Calculated properties

r²SCAN gives NbVP (Pnma) a mean Bader charge (Nb) of 0.96 e, a mean Bader charge (V) of 0.78 e and a mean Bader charge (P) of -1.74 e.